First-principles data

At the r2SCAN level, MgSiAsP [Cc] shows an Eg (r2SCAN, 300 K) of 1.43 eV.